Relaxed structures from a DFT study of the reaction Ru(dmbd)(CO)3 → Ru(dmbd)(CO)2* + CO (neutral ligand's displacement; dmbd = 2,3-dimethylbutadiene) on hydroxylated monoclinic HfO2(-111), with 2.3 terminal OH and 2.3 bridging OH per nm²

They can include metastable forms and reference structures, such as a clean host or a free molecule. Learned potentials proposed many of the starting structures, and made any amorphous part.

A slab (C9H22Hf36O81Ru), relaxed in r2SCAN+rVV10 with the first 45 atoms held:
149
Lattice="11.8704 0 0 -4.9449 11.0328 0 0 0 30" pbc="T T F"
H 5.751 0.775 6.004
H 0.148 4.439 6
H 6.411 8.122 6.001
O 6.536 0.742 6.556
O 0.933 4.409 6.553
O 7.196 8.091 6.554
H 7.313 2.317 6.789
H 1.708 5.995 6.787
H -3.897 9.674 6.787
O 7.827 3.063 7.194
O 2.221 6.74 7.193
O -3.384 10.418 7.194
O 10.59 0.437 7.717
O 4.985 4.115 7.717
O -0.62 7.793 7.717
O 4.18 0.523 7.891
O -1.425 4.201 7.891
O 4.84 7.878 7.891
O 1.743 1.992 8.309
Hf 9.5 2.307 8.263
O 8.008 5.67 8.308
Hf 3.895 5.984 8.263
O 2.403 9.348 8.307
Hf -1.71 9.662 8.263
Hf 6.26 0.164 8.485
O 8.253 0.694 8.528
Hf 3.756 2.563 8.468
Hf 0.655 3.841 8.484
O 2.648 4.372 8.528
Hf -1.849 6.241 8.467
Hf 6.92 7.519 8.484
O -2.957 8.05 8.527
Hf 4.416 9.918 8.467
Hf 0.508 0.409 8.787
Hf 6.774 4.087 8.787
Hf 1.168 7.764 8.787
O 5.817 2.115 9.188
O 0.213 5.793 9.187
O 6.478 9.47 9.187
O -0.555 2.245 9.378
O 5.71 5.923 9.378
O 0.105 9.6 9.378
O 8.502 3.201 9.729
O 2.897 6.879 9.728
O -2.708 10.556 9.728
O 3.702 2.765 10.433
O -1.908 6.443 10.431
O 4.36 10.126 10.44
O 6.619 0.148 10.795
O 1.008 3.825 10.783
O 7.271 7.508 10.789
O 0.205 0.298 10.94
O 6.469 3.973 10.938
O 0.866 7.66 10.94
Hf 5.497 1.974 11.295
Hf -0.113 5.653 11.29
Hf 6.144 9.34 11.307
Hf -0.269 2.275 11.541
Hf 5.997 5.955 11.544
O 4.225 0.413 11.605
O -1.383 4.09 11.611
O 4.884 7.77 11.618
Hf 0.392 9.639 11.567
O 9.626 1.68 11.682
O 4.02 5.361 11.674
O -1.584 9.035 11.685
Hf 8.509 3.492 11.751
Hf 2.904 7.178 11.751
Hf -2.691 10.85 11.751
Hf 8.368 0.115 12.006
Hf 2.758 3.799 11.975
Hf -2.85 7.468 11.977
O 1.775 1.793 12.347
O 8.03 5.468 12.347
O 2.426 9.153 12.365
O 7.235 1.947 12.518
O 1.628 5.633 12.495
O -3.969 9.308 12.511
O 4.554 3.002 12.844
O -1.059 6.675 12.837
O 5.21 10.352 12.874
O -0.274 2.545 13.567
O 5.983 6.211 13.575
O 0.377 9.921 13.603
O 8.799 3.531 13.918
O 3.198 7.194 13.912
O -2.38 10.888 13.931
O 2.425 3.677 14.064
O -3.194 7.32 14.066
O 3.093 11.017 14.108
Hf 1.477 1.685 14.488
Hf 7.733 5.359 14.508
Hf 2.122 9.039 14.513
O -0.004 5.064 14.745
O 5.591 1.396 14.794
Hf 7.588 1.928 14.815
Hf 4.494 3.225 14.803
Hf 1.983 5.611 14.785
Hf -1.113 6.882 14.796
O 6.262 8.75 14.773
Hf -3.609 9.275 14.765
Hf 5.155 10.564 14.864
O 0.265 0.094 14.97
Hf -1.264 3.469 15.022
O 6.509 3.774 15.01
Hf 5.003 7.147 15.036
O 0.899 7.447 14.992
Hf -0.607 10.831 15.11
O 9.668 1.592 15.403
O 4.052 5.251 15.42
O -1.545 8.884 15.355
O 3.251 1.716 15.552
O -2.344 5.34 15.575
O 3.913 8.994 15.568
O 0.423 2.707 16.094
O 6.679 6.386 16.099
O 1.104 10.051 16.112
H 0.948 3.467 16.455
H 7.204 7.14 16.481
H 1.618 10.795 16.521
O 1.707 5.032 16.734
O -3.855 8.647 16.708
O 7.342 1.33 16.752
H 8.164 1.26 17.245
H 2.54 5.027 17.214
H -3.018 8.514 17.162
O 5.723 10.648 17.353
O -1.528 10.799 17.486
C 6.613 10.87 18.052
C -2.452 10.96 18.164
H 2.242 3.294 18.435
H 0.183 3.688 18.54
H 10.56 2.772 18.81
H 3.627 2.667 19.342
C -0.427 3.195 19.293
Ru 1.036 0.16 19.354
C 2.618 3.07 19.431
H -0.778 3.959 19.994
H 2.685 4.011 19.987
C 0.311 2.143 20.063
C -3.94 9.427 20.097
C 1.733 2.108 20.165
H 10.409 1.023 20.54
O 7.923 8.384 20.565
C -0.397 1.087 20.74
H 3.365 0.919 20.904
C 2.289 1.039 20.945
H -0.127 0.813 21.753
H 1.85 0.775 21.899

A slab (C9H22Hf36O81Ru), relaxed in r2SCAN+rVV10 with the first 45 atoms held:
149
Lattice="11.8704 0 0 -4.9449 11.0328 0 0 0 30" pbc="T T F"
H 5.751 0.775 6.004
H 0.148 4.439 6
H 6.411 8.122 6.001
O 6.536 0.742 6.556
O 0.933 4.409 6.553
O 7.196 8.091 6.554
H 7.313 2.317 6.789
H 1.708 5.995 6.787
H -3.897 9.674 6.787
O 7.827 3.063 7.194
O 2.221 6.74 7.193
O -3.384 10.418 7.194
O 10.59 0.437 7.717
O 4.985 4.115 7.717
O -0.62 7.793 7.717
O 4.18 0.523 7.891
O -1.425 4.201 7.891
O 4.84 7.878 7.891
O 1.743 1.992 8.309
Hf 9.5 2.307 8.263
O 8.008 5.67 8.308
Hf 3.895 5.984 8.263
O 2.403 9.348 8.307
Hf -1.71 9.662 8.263
Hf 6.26 0.164 8.485
O 8.253 0.694 8.528
Hf 3.756 2.563 8.468
Hf 0.655 3.841 8.484
O 2.648 4.372 8.528
Hf -1.849 6.241 8.467
Hf 6.92 7.519 8.484
O -2.957 8.05 8.527
Hf 4.416 9.918 8.467
Hf 0.508 0.409 8.787
Hf 6.774 4.087 8.787
Hf 1.168 7.764 8.787
O 5.817 2.115 9.188
O 0.213 5.793 9.187
O 6.478 9.47 9.187
O -0.555 2.245 9.378
O 5.71 5.923 9.378
O 0.105 9.6 9.378
O 8.502 3.201 9.729
O 2.897 6.879 9.728
O -2.708 10.556 9.728
O 3.698 2.771 10.437
O -1.904 6.443 10.435
O 4.358 10.12 10.432
O 6.611 0.149 10.787
O 1.013 3.828 10.793
O 7.273 7.502 10.787
O 0.205 0.299 10.937
O 6.469 3.981 10.942
O 0.866 7.652 10.94
Hf 5.486 1.982 11.303
Hf -0.11 5.654 11.295
Hf 6.152 9.331 11.293
Hf -0.266 2.278 11.543
Hf 0.392 9.632 11.543
O 4.222 0.411 11.615
O -1.378 4.092 11.615
Hf 5.995 5.958 11.565
O 4.883 7.769 11.611
O 9.626 1.684 11.673
Hf 8.51 3.498 11.749
O 4.021 5.358 11.69
O -1.586 9.033 11.674
Hf 2.911 7.173 11.753
Hf -2.7 10.845 11.751
Hf 8.36 0.123 11.977
Hf 2.764 3.789 11.999
Hf -2.85 7.473 11.983
O 1.77 1.788 12.357
O 8.034 5.475 12.353
O 2.431 9.148 12.353
O 7.236 1.957 12.498
O 1.636 5.63 12.517
O -3.98 9.301 12.506
O -1.051 6.681 12.847
O 5.213 10.361 12.841
O 4.544 2.991 12.863
O -0.279 2.535 13.573
O 5.985 6.24 13.598
O 0.378 9.891 13.572
O 8.815 3.523 13.914
O 3.211 7.212 13.937
O -2.412 10.859 13.913
O 8.026 -0.001 14.065
O 2.42 3.648 14.099
O -3.17 7.341 14.082
Hf 1.468 1.668 14.503
Hf 7.735 5.361 14.501
Hf 2.13 9.045 14.503
O 5.597 1.386 14.762
Hf 7.587 1.931 14.794
Hf 4.49 3.199 14.848
O 0 5.07 14.754
Hf 1.997 5.609 14.788
Hf -1.105 6.887 14.807
O 6.254 8.751 14.781
Hf -3.621 9.275 14.81
Hf 5.153 10.582 14.8
O 0.245 0.092 15.012
Hf -1.259 3.47 15.029
O 6.513 3.772 14.966
O 0.908 7.451 15.005
Hf -0.604 10.817 15.034
Hf 5.001 7.163 15.096
O 9.668 1.574 15.409
O 4.056 5.237 15.391
O -1.542 8.919 15.419
O 3.912 9.07 15.54
O 3.241 1.624 15.563
O -2.335 5.34 15.571
O 0.419 2.71 16.105
O 6.733 6.364 16.095
O 1.076 10.07 16.103
H 0.945 3.468 16.469
H 7.24 7.11 16.506
H 1.597 10.824 16.488
O 7.339 1.327 16.73
O 1.716 5.033 16.741
O -3.879 8.686 16.749
H 8.167 1.256 17.214
H 2.537 4.97 17.241
H -3.058 8.64 17.245
O 4.922 3.095 17.317
O 4.518 7.275 17.547
C 4.743 3.825 18.189
C 4.479 6.455 18.361
H 1.109 3.788 18.781
H 1.047 5.88 18.86
H 2.074 2.362 19.178
C 1.584 3.243 19.593
Ru 4.411 5.039 19.604
H 1.594 7.317 19.733
C 1.316 6.268 19.842
H 0.801 2.889 20.271
C 6.185 5.158 20.344
C 2.554 4.079 20.371
C 2.423 5.498 20.495
H 0.43 6.229 20.484
H 3.883 2.442 20.783
O 7.224 5.222 20.813
C 3.699 3.487 21.004
C 3.449 6.166 21.244
H 3.441 7.249 21.214
H 3.985 3.785 22.005
H 3.803 5.75 22.179

A slab (C9H22Hf36O81Ru), relaxed in r2SCAN+rVV10 with the first 45 atoms held:
149
Lattice="11.8704 0 0 -4.9449 11.0328 0 0 0 30" pbc="T T F"
H 5.751 0.775 6.004
H 0.148 4.439 6
H 6.411 8.122 6.001
O 6.536 0.742 6.556
O 0.933 4.409 6.553
O 7.196 8.091 6.554
H 7.313 2.317 6.789
H 1.708 5.995 6.787
H -3.897 9.674 6.787
O 7.827 3.063 7.194
O 2.221 6.74 7.193
O -3.384 10.418 7.194
O 10.59 0.437 7.717
O 4.985 4.115 7.717
O -0.62 7.793 7.717
O 4.18 0.523 7.891
O -1.425 4.201 7.891
O 4.84 7.878 7.891
O 1.743 1.992 8.309
Hf 9.5 2.307 8.263
O 8.008 5.67 8.308
Hf 3.895 5.984 8.263
O 2.403 9.348 8.307
Hf -1.71 9.662 8.263
Hf 6.26 0.164 8.485
O 8.253 0.694 8.528
Hf 3.756 2.563 8.468
Hf 0.655 3.841 8.484
O 2.648 4.372 8.528
Hf -1.849 6.241 8.467
Hf 6.92 7.519 8.484
O -2.957 8.05 8.527
Hf 4.416 9.918 8.467
Hf 0.508 0.409 8.787
Hf 6.774 4.087 8.787
Hf 1.168 7.764 8.787
O 5.817 2.115 9.188
O 0.213 5.793 9.187
O 6.478 9.47 9.187
O -0.555 2.245 9.378
O 5.71 5.923 9.378
O 0.105 9.6 9.378
O 8.502 3.201 9.729
O 2.897 6.879 9.728
O -2.708 10.556 9.728
O 3.699 2.77 10.434
O -1.904 6.447 10.434
O 4.36 10.12 10.434
O 6.613 0.145 10.788
O 1.01 3.827 10.786
O 7.274 7.51 10.793
O 0.207 0.298 10.94
O 6.469 3.979 10.94
O 0.863 7.653 10.939
Hf 5.492 1.979 11.296
Hf -0.111 5.654 11.296
Hf 6.148 9.332 11.294
Hf -0.266 2.279 11.546
Hf 0.39 9.631 11.55
O 4.224 0.413 11.607
O -1.38 4.091 11.609
Hf 5.994 5.959 11.564
O 4.883 7.767 11.612
O 9.63 1.677 11.68
Hf 8.513 3.492 11.748
O 4.023 5.358 11.684
O -1.59 9.038 11.68
Hf -2.695 10.857 11.747
Hf 2.908 7.17 11.756
Hf 8.36 0.119 11.984
Hf 2.756 3.796 11.988
Hf -2.846 7.47 11.984
O 8.036 5.473 12.343
O 1.773 1.796 12.352
O 2.427 9.143 12.355
O 7.237 1.953 12.497
O 1.634 5.63 12.505
O -3.979 9.311 12.519
O 4.548 3 12.848
O -1.056 6.678 12.849
O 5.209 10.343 12.851
O -0.266 2.554 13.573
O 5.986 6.231 13.601
O 0.369 9.893 13.58
O 8.813 3.523 13.911
O 3.216 7.195 13.94
O -2.398 10.887 13.916
O 2.427 3.658 14.086
O -3.18 7.337 14.084
O 3.077 11.02 14.069
Hf 1.476 1.689 14.51
Hf 7.748 5.345 14.485
Hf 2.131 9.036 14.504
O 0 5.068 14.747
O 5.596 1.384 14.751
Hf 7.594 1.923 14.804
Hf 4.499 3.206 14.812
Hf 1.993 5.601 14.816
Hf -1.105 6.884 14.814
O 6.265 8.745 14.827
Hf -3.619 9.301 14.751
Hf 5.147 10.574 14.811
O 0.241 0.104 14.97
Hf -1.254 3.468 15.038
O 6.513 3.763 14.983
O 0.904 7.449 14.999
Hf 4.996 7.139 15.107
Hf -0.596 10.82 15.058
O 9.669 1.569 15.37
O 4.072 5.225 15.404
O -1.568 8.916 15.399
O 3.911 9.046 15.543
O 3.263 1.659 15.579
O -2.334 5.335 15.566
O 0.422 2.707 16.103
O 6.766 6.339 16.079
O 1.096 10.06 16.09
H 0.935 3.449 16.516
H 7.297 7.018 16.529
H 1.61 10.807 16.499
O 7.33 1.321 16.726
O 1.708 5.028 16.741
O -3.829 8.924 16.783
H -2.934 8.86 17.174
H 8.114 1.283 17.282
H 2.486 5.016 17.306
O 4.663 7.323 17.652
H 4.134 0.092 18.065
H -1.247 6.507 18.106
C 5.534 7.97 18.069
O 10.284 0.735 18.227
C 5.933 10.786 18.239
H 1.721 0.184 18.305
H 8.233 6.788 18.532
H -0.049 7.727 18.575
Ru 6.926 9.16 18.618
H 0.145 9.736 18.617
C -0.723 10.352 18.844
C -0.995 7.266 18.859
C -2.122 8.246 19
C -2.003 9.586 18.969
C -3.247 10.423 19.065
C 8.376 7.655 19.191
H -0.837 6.709 19.788
H -0.521 10.908 19.766
H -3.299 10.939 20.03
H 8.263 7.271 20.211
C 6.429 9.212 20.408
O 6.173 9.227 21.523

A slab (C9H22Hf36O81Ru), relaxed in r2SCAN+rVV10 with the first 45 atoms held:
149
Lattice="11.8704 0 0 -4.9449 11.0328 0 0 0 30" pbc="T T F"
H 5.751 0.775 6.004
H 0.148 4.439 6
H 6.411 8.122 6.001
O 6.536 0.742 6.556
O 0.933 4.409 6.553
O 7.196 8.091 6.554
H 7.313 2.317 6.789
H 1.708 5.995 6.787
H -3.897 9.674 6.787
O 7.827 3.063 7.194
O 2.221 6.74 7.193
O -3.384 10.418 7.194
O 10.59 0.437 7.717
O 4.985 4.115 7.717
O -0.62 7.793 7.717
O 4.18 0.523 7.891
O -1.425 4.201 7.891
O 4.84 7.878 7.891
O 1.743 1.992 8.309
Hf 9.5 2.307 8.263
O 8.008 5.67 8.308
Hf 3.895 5.984 8.263
O 2.403 9.348 8.307
Hf -1.71 9.662 8.263
Hf 6.26 0.164 8.485
O 8.253 0.694 8.528
Hf 3.756 2.563 8.468
Hf 0.655 3.841 8.484
O 2.648 4.372 8.528
Hf -1.849 6.241 8.467
Hf 6.92 7.519 8.484
O -2.957 8.05 8.527
Hf 4.416 9.918 8.467
Hf 0.508 0.409 8.787
Hf 6.774 4.087 8.787
Hf 1.168 7.764 8.787
O 5.817 2.116 9.188
O 0.213 5.793 9.187
O 6.478 9.47 9.187
O -0.556 2.245 9.378
O 5.71 5.923 9.378
O 0.104 9.6 9.378
O 8.502 3.201 9.728
O 2.897 6.879 9.728
O -2.708 10.556 9.728
O 3.701 2.765 10.433
O -1.908 6.442 10.431
O 4.36 10.126 10.44
O 6.618 0.148 10.795
O 1.008 3.824 10.783
O 7.271 7.508 10.789
O 0.205 0.297 10.94
O 6.469 3.973 10.938
O 0.866 7.66 10.94
Hf 5.497 1.974 11.295
Hf -0.114 5.653 11.29
Hf 6.144 9.34 11.306
Hf -0.269 2.275 11.541
Hf 5.997 5.955 11.544
O 4.225 0.413 11.605
O -1.383 4.089 11.611
O 4.884 7.77 11.618
Hf 0.392 9.639 11.568
O 9.625 1.679 11.681
O 4.02 5.361 11.674
O -1.584 9.035 11.685
Hf 8.509 3.492 11.751
Hf 2.904 7.178 11.75
Hf -2.691 10.85 11.75
Hf 8.368 0.115 12.006
Hf 2.758 3.799 11.975
Hf -2.851 7.468 11.976
O 1.774 1.793 12.347
O 8.03 5.467 12.347
O 2.425 9.153 12.365
O 7.235 1.947 12.518
O 1.628 5.633 12.495
O -3.969 9.308 12.511
O 4.554 3.001 12.844
O -1.059 6.675 12.836
O 5.21 10.352 12.874
O -0.274 2.544 13.566
O 5.982 6.211 13.575
O 0.377 9.921 13.603
O 8.798 3.53 13.918
O 3.197 7.193 13.912
O -2.379 10.888 13.931
O 2.425 3.676 14.064
O -3.194 7.32 14.066
O 3.092 11.017 14.109
Hf 1.477 1.685 14.488
Hf 7.732 5.359 14.508
Hf 2.122 9.038 14.513
O -0.005 5.064 14.744
O 5.591 1.395 14.797
Hf 7.587 1.928 14.818
Hf 4.494 3.225 14.803
Hf 1.983 5.611 14.785
Hf -1.114 6.882 14.796
O 6.261 8.75 14.772
Hf -3.61 9.274 14.765
Hf 5.155 10.564 14.864
O 0.265 0.093 14.97
Hf -1.265 3.469 15.02
O 6.509 3.774 15.011
Hf 5.002 7.147 15.035
O 0.899 7.447 14.992
Hf -0.608 10.831 15.11
O 9.668 1.592 15.403
O 4.051 5.251 15.42
O -1.545 8.884 15.356
O 3.25 1.716 15.553
O -2.344 5.34 15.574
O 3.913 8.993 15.568
O 0.423 2.708 16.092
O 6.678 6.385 16.099
O 1.104 10.051 16.113
H 0.948 3.467 16.453
H 7.203 7.14 16.48
H 1.619 10.793 16.523
O 1.706 5.032 16.734
O -3.856 8.644 16.707
O 7.346 1.332 16.757
H 8.17 1.262 17.247
H 2.538 5.028 17.215
H -3.02 8.512 17.164
O 5.717 10.638 17.342
O -1.535 10.799 17.488
C 6.609 10.858 18.042
C -2.461 10.953 18.165
H 2.249 3.27 18.423
H 0.191 3.7 18.535
H 10.565 2.778 18.768
C -0.432 3.197 19.271
Ru 1.022 0.151 19.351
H 3.621 2.654 19.357
C 2.611 3.057 19.428
C 0.295 2.139 20.043
H -0.796 3.954 19.974
H 2.668 4.004 19.974
C -3.954 9.422 20.106
C 1.716 2.101 20.158
H 10.385 1.026 20.501
O 7.909 8.384 20.584
C -0.424 1.087 20.716
H 3.338 0.91 20.919
C 2.261 1.035 20.95
H -0.168 0.819 21.734
H 1.812 0.78 21.902

A slab (C8H22Hf36O80Ru), relaxed in r2SCAN+rVV10 with the first 45 atoms held:
147
Lattice="11.8704 0 0 -4.9449 11.0328 0 0 0 30" pbc="T T F"
H 5.751 0.775 6.004
H 0.148 4.439 6
H 6.411 8.122 6.001
O 6.536 0.742 6.556
O 0.933 4.409 6.553
O 7.196 8.091 6.554
H 7.313 2.317 6.789
H 1.708 5.995 6.787
H -3.897 9.674 6.787
O 7.827 3.063 7.194
O 2.221 6.74 7.193
O -3.384 10.418 7.194
O 10.59 0.437 7.717
O 4.985 4.115 7.717
O -0.62 7.793 7.717
O 4.18 0.523 7.891
O -1.425 4.201 7.891
O 4.84 7.878 7.891
O 1.743 1.992 8.309
Hf 9.5 2.307 8.263
O 8.008 5.67 8.308
Hf 3.895 5.984 8.263
O 2.403 9.348 8.307
Hf -1.71 9.662 8.263
Hf 6.26 0.164 8.485
O 8.253 0.694 8.528
Hf 3.756 2.563 8.468
Hf 0.655 3.841 8.484
O 2.648 4.372 8.528
Hf -1.849 6.241 8.467
Hf 6.92 7.519 8.484
O -2.957 8.05 8.527
Hf 4.416 9.918 8.467
Hf 0.508 0.409 8.787
Hf 6.774 4.087 8.787
Hf 1.168 7.764 8.787
O 5.817 2.115 9.188
O 0.213 5.793 9.187
O 6.478 9.47 9.187
O -0.555 2.245 9.378
O 5.71 5.923 9.378
O 0.105 9.6 9.378
O 8.502 3.201 9.729
O 2.897 6.879 9.728
O -2.708 10.556 9.728
O 3.703 2.768 10.434
O -1.908 6.446 10.431
O 4.362 10.132 10.442
O 6.621 0.149 10.797
O 1.01 3.822 10.781
O 7.271 7.517 10.791
O 0.206 0.297 10.944
O 6.47 3.975 10.941
O 0.863 7.656 10.938
Hf 5.497 1.977 11.297
Hf -0.112 5.651 11.289
Hf 6.138 9.343 11.312
Hf -0.266 2.277 11.545
Hf 5.997 5.961 11.545
Hf 0.394 9.636 11.546
O 4.223 0.415 11.605
O -1.382 4.091 11.607
O 4.88 7.768 11.605
O 9.63 1.679 11.694
O 4.025 5.357 11.681
O -1.59 9.04 11.681
Hf -2.695 10.855 11.749
Hf 8.512 3.495 11.751
Hf 2.904 7.169 11.752
Hf 8.376 0.109 12.014
Hf 2.757 3.795 11.982
Hf -2.852 7.472 11.979
O 8.029 5.479 12.343
O 1.775 1.795 12.353
O 2.427 9.145 12.359
O 7.241 1.948 12.515
O 1.627 5.623 12.493
O -3.979 9.31 12.532
O 4.551 3.001 12.848
O -1.06 6.68 12.834
O 5.206 10.327 12.893
O -0.261 2.561 13.568
O 5.999 6.257 13.578
O 0.376 9.909 13.574
O 8.797 3.558 13.908
O 3.197 7.176 13.906
O -2.397 10.889 13.922
O 2.432 3.666 14.081
O -3.186 7.339 14.08
O 3.079 11.008 14.112
Hf 1.468 1.691 14.509
Hf 7.739 5.366 14.502
Hf 2.125 9.027 14.503
O -0.003 5.075 14.728
O 5.59 1.399 14.759
Hf 7.59 1.941 14.797
Hf 4.492 3.218 14.812
Hf 1.988 5.604 14.803
Hf -1.104 6.883 14.792
Hf -3.619 9.298 14.764
O 6.279 8.766 14.891
Hf 5.13 10.58 14.905
O 0.254 0.103 14.996
Hf -1.263 3.481 15.023
O 6.504 3.781 14.988
O 0.901 7.447 15.001
Hf -0.591 10.832 15.048
Hf 4.998 7.142 15.054
O 9.659 1.615 15.334
O 4.065 5.25 15.415
O -1.534 8.908 15.373
O 3.895 8.96 15.54
O 3.254 1.679 15.579
O -2.339 5.353 15.571
O 0.41 2.72 16.098
O 6.685 6.358 16.111
O 1.083 10.064 16.097
H 0.924 3.472 16.499
H 1.606 10.815 16.491
H 7.215 7.053 16.553
O 7.337 1.321 16.718
O 1.697 5.014 16.729
O -3.674 8.688 16.782
H -2.748 8.531 17.002
H 8.133 1.229 17.249
H 2.473 4.994 17.297
O 5.168 10.734 17.271
H 3.106 0.277 17.655
H -0.98 9.753 17.896
C 5.992 10.186 17.912
H 1.702 1.618 18.393
C -1.458 10.598 18.395
Ru 7.346 9.304 18.752
H 4.273 0.083 18.954
C 6.369 7.755 19.217
H -1.898 8.075 19.25
C -2.53 10.131 19.339
C 1.32 1.417 19.394
H 0.292 1.777 19.437
O 5.727 6.887 19.618
C -2.607 8.749 19.723
C -3.563 11 19.773
H 1.905 2.012 20.104
C -4.596 10.375 20.582
H -2.85 8.478 20.743
H 6.406 10.987 20.797
H -4.304 9.75 21.421

A slab (C8H22Hf36O80Ru), relaxed in r2SCAN+rVV10 with the first 45 atoms held:
147
Lattice="11.8704 0 0 -4.9449 11.0328 0 0 0 30" pbc="T T F"
H 5.751 0.775 6.004
H 0.148 4.439 6
H 6.411 8.122 6.001
O 6.536 0.742 6.556
O 0.933 4.409 6.553
O 7.196 8.091 6.554
H 7.313 2.317 6.789
H 1.708 5.995 6.787
H -3.897 9.674 6.787
O 7.827 3.063 7.194
O 2.221 6.74 7.193
O -3.384 10.418 7.194
O 10.59 0.437 7.717
O 4.985 4.115 7.717
O -0.62 7.793 7.717
O 4.18 0.523 7.891
O -1.425 4.201 7.891
O 4.84 7.878 7.891
O 1.743 1.992 8.309
Hf 9.5 2.307 8.263
O 8.008 5.67 8.308
Hf 3.895 5.984 8.263
O 2.403 9.348 8.307
Hf -1.71 9.662 8.263
Hf 6.26 0.164 8.485
O 8.253 0.694 8.528
Hf 3.756 2.563 8.468
Hf 0.655 3.841 8.484
O 2.648 4.372 8.528
Hf -1.849 6.241 8.467
Hf 6.92 7.519 8.484
O -2.957 8.05 8.527
Hf 4.416 9.918 8.467
Hf 0.508 0.409 8.787
Hf 6.774 4.087 8.787
Hf 1.168 7.764 8.787
O 5.817 2.115 9.188
O 0.213 5.793 9.187
O 6.478 9.47 9.187
O -0.555 2.245 9.378
O 5.71 5.923 9.378
O 0.105 9.6 9.378
O 8.502 3.201 9.729
O 2.897 6.879 9.728
O -2.708 10.556 9.728
O 3.699 2.765 10.433
O -1.904 6.446 10.432
O 4.362 10.125 10.44
O 6.617 0.144 10.793
O 1.01 3.825 10.784
O 7.27 7.519 10.792
O 0.205 0.294 10.942
O 6.467 3.978 10.941
O 0.864 7.654 10.937
Hf 5.494 1.977 11.294
Hf -0.11 5.653 11.292
Hf 6.143 9.337 11.305
Hf -0.266 2.276 11.544
Hf 0.392 9.631 11.546
O 4.224 0.412 11.612
O -1.379 4.091 11.608
Hf 5.992 5.963 11.565
O 4.88 7.769 11.61
O 9.63 1.677 11.684
Hf 8.512 3.496 11.744
O 4.022 5.357 11.685
O -1.593 9.038 11.675
Hf -2.697 10.853 11.75
Hf 2.909 7.17 11.756
Hf 8.368 0.114 11.999
Hf 2.755 3.793 11.984
Hf -2.85 7.472 11.977
O 8.033 5.482 12.329
O 1.775 1.79 12.352
O 2.426 9.142 12.361
O 7.24 1.952 12.499
O 1.634 5.629 12.502
O -3.985 9.308 12.536
O 4.546 2.999 12.84
O -1.054 6.683 12.838
O 5.211 10.337 12.884
O -0.261 2.548 13.567
O 5.988 6.246 13.599
O 0.363 9.88 13.576
O 8.806 3.547 13.897
O 3.212 7.193 13.942
O -2.408 10.876 13.917
O 2.42 3.651 14.08
O -3.172 7.34 14.076
O 3.067 11.016 14.083
Hf 1.47 1.683 14.513
Hf 7.742 5.353 14.475
Hf 2.127 9.035 14.509
O 5.591 1.384 14.737
O -0.001 5.074 14.725
Hf 7.59 1.935 14.787
Hf 4.492 3.205 14.803
Hf 1.993 5.6 14.801
Hf -1.101 6.884 14.799
Hf -3.629 9.287 14.767
O 6.267 8.748 14.887
Hf 5.136 10.586 14.862
O 0.251 0.092 15.015
Hf -1.259 3.479 15.018
O 6.506 3.765 14.969
O 0.901 7.449 15.005
Hf -0.598 10.827 15.037
Hf 4.988 7.133 15.127
O 9.659 1.603 15.319
O 4.066 5.211 15.384
O -1.567 8.923 15.428
O 3.9 9.038 15.542
O 3.258 1.657 15.577
O -2.329 5.345 15.564
O 0.41 2.719 16.096
O 6.771 6.314 16.069
O 1.068 10.071 16.104
H 0.927 3.462 16.503
H 7.307 7.01 16.499
H 1.593 10.825 16.489
O 7.334 1.328 16.71
O 1.704 5.032 16.732
O -3.76 8.668 16.797
H -2.843 8.62 17.091
H 8.133 1.224 17.235
H 2.493 5.023 17.281
O 4.593 7.191 17.538
O 10.07 0.095 17.589
C 5.484 7.792 18.019
C 5.857 10.336 18.03
Ru 6.839 8.876 18.615
H -2.308 6.779 18.672
H -1.367 8.287 18.653
H -2.497 10.301 19.02
C -2.009 7.648 19.262
C -3.28 9.832 19.606
H 8.077 5.709 19.831
C -3.182 8.417 19.805
H -1.393 7.279 20.087
C 7.571 7.75 20.368
H -3.698 10.466 20.378
H 6.501 5.912 20.6
C 7.531 6.268 20.59
C 6.435 8.605 20.68
H 5.527 8.091 20.975
H 6.603 9.519 21.243
H 7.97 6.024 21.563
